Calculated properties

## diffusion of the Al vacancy along the Σ5 (310)[001] symmetric tilt grain boundary in CsCl-type RuAl
r2SCAN results
remark: not checked against measurements; not relaxed in its magnetic state
segregation energy from the same defect in bulk RuAl (negative if bound): -1.14 eV